First-principles data

compound & symmetry & method & closest Zr–Te contact distance [Å] & closest Pu–Te contact distance [Å] & closest K–Te contact distance [Å] \\
\hline
ZrPu₂K₃Te₆ & C2/m & r2SCAN+rVV10 & 2.97 & 3.15 & 3.44 \\